Computed values

## BaAg2GeS4 in I222
r2SCAN results
largest longitudinal e: 0.01 C/m²
largest longitudinal d: 0.4 pC/N
largest shear d: 8.4 pC/N
size of hydrostatic d: 0.0 pC/N
largest longitudinal g: 3.6 mV m/N
largest thickness coupling k2: 0.0 %